Simulation summary

The reaction Sn(CF3COO)4* → Sn vacancy + Sn(CF3COO)4(g) at a top Sn atom (originally bonded to 5 O and 1 F) on fluorinated rutile SnO2(110), with 9.3 F per nm² (1.29 nm² cell) was studied in HSE06-D3(BJ)//r2SCAN+rVV10 (remark: not checked against measurements; a state may be metastable; sensitive to the slab's thickness), where its energy to desorb the etch product equals 3.23 eV.

The reaction Ga(OiPr)* + 2 F* → Ga vacancy + GaF2(OiPr)(g) at a top Ga atom (originally bonded to 5 F) on 5-coordinated surface site of GaF3 (01-12) (lateral cell area of 2.01 nm²) was studied in HSE06-D3(BJ)//r2SCAN+rVV10 (remark: not checked against measurements), where its energy to desorb the etch product equals 4.60 eV.

The reaction ScI* + 2 F* → Sc vacancy + ScF2I(g) at a top Sc atom (originally bonded to 6 F) on hexacoordinate site on the (100) face of ScF3 (lateral cell area of 1.62 nm²) was studied in rev-vdW-DF2//r2SCAN+rVV10 (remark: not checked against measurements; includes a rearrangement of the surface; the vacancy's form may be peculiar to r2SCAN+rVV10), where its energy to desorb the etch product equals 4.29 eV.

Within r2SCAN+rVV10, the reaction Al(CO)* + 3 F* → Al vacancy + AlF3(CO)(g) at a top Al atom (originally bonded to 6 F) on 6-coordinate surface site on α-AlF3(01-12) (lateral cell area of 1.92 nm²) (remark: not checked against measurements; a state may be metastable) is found to have an energy to desorb the etch product of 5.43 eV.

The reaction Zr(HCOO)4* → Zr(HCOO)4(g) at the added Zr atom (originally bonded to 6 F) on β-ZrF4(100) with one added ZrF4 unit (1.54 nm² cell) was studied in r2SCAN+rVV10 (remark: not checked against measurements), where its energy to desorb the etch product equals 3.66 eV.

Within ωB97M-V//r2SCAN+rVV10, the reaction Zr(tfac)3* + F* → ZrF(tfac)3(g) (tfac = trifluoroacetylacetonate) at the added Zr atom (originally bonded to 6 F) on β-ZrF4(100) with one added ZrF4 unit (1.54 nm² cell) (remark: not checked against measurements; crowded by its periodic images) is found to have an energy to desorb the etch product of 3.07 eV.

Within HSE06-D3(BJ)//r2SCAN+rVV10, the reaction CaI2* → Ca vacancy + CaI2(g) at a top Ca atom (originally bonded to 7 F) on (111) facet of CaF2 (lateral cell area of 1.52 nm²) (remark: not checked against measurements; a state may be metastable) is found to have an energy to desorb the etch product of 6.37 eV.

Within ωB97M-V//r2SCAN+rVV10, the reaction Zr(dmae)2* + 2 F* → Zr vacancy + ZrF2(dmae)2(g) (dmae = 2-dimethylaminoethoxide) at a top Zr atom (originally bonded to 6 F; already out on the surface, 6.4 Å from its lattice site) on fluorinated monoclinic ZrO2(-111) surface at a F coverage of 18.0 nm⁻² (on a reconstructed surface, cell area 1.33 nm²) (remark: not checked against measurements; includes a rearrangement of the surface; the surface has many rebuilt forms, and lower ones may exist; the surface is metastable, as it has a lower form) is found to have an energy to desorb the etch product of 4.32 eV.

The reaction Mg(OH)2* → Mg vacancy + Mg(OH)2(g) at a top Mg atom (originally bonded to 5 Cl) on (10-14) facet of MgCl2 (lateral cell area of 1.56 nm²) was studied in RPBE//r2SCAN+rVV10 (remark: not checked against measurements), where its energy to desorb the etch product equals 3.68 eV.

Within HSE06-D3(BJ)//r2SCAN+rVV10, the reaction Mn(CNCH3)2* + 2 Cl* → Mn vacancy + MnCl2(CNCH3)2(g) at a top Mn atom (originally bonded to 5 Cl) on MnCl2(10-14) (1.58 nm² cell) (remark: not checked against measurements; a state may be metastable) is found to have an energy to desorb the etch product of 2.76 eV.

The reaction Hf(OCH3)4* → Hf vacancy + Hf(OCH3)4(g) at a top Hf atom (originally bonded to 6 F) on amorphous HfF4 (1.39 nm² cell) was studied in HSE06-D3(BJ)//r2SCAN+rVV10 (remark: not checked against measurements; a state may be metastable; one site of one small amorphous model), where its energy to desorb the etch product equals 3.64 eV.

The reaction HfH3* + F* → Hf vacancy + HfH3F(g) at a top Hf atom (originally bonded to 6 F) on amorphous form of HfOF2 (lateral cell area of 1.39 nm²) was studied in r2SCAN+rVV10 (remark: not checked against measurements; one site of one small amorphous model), where its energy to desorb the etch product equals 4.11 eV.